Computed values

1. surface step AlH(acac)* → AlH* + acac* on the Mo(110) surface, acac: acetylacetonate: RPBE//rev-vdW-DF2 (remark: this method puts whole depositions too far uphill) reaction energy (each species adsorbed separately) 0.17 eV
2. elementary step SiHCl* + * → SiCl* + H* on Ru(0001): r2SCAN+rVV10//rev-vdW-DF2 (remark: not checked against measurements) reaction energy (each species adsorbed separately) -0.35 eV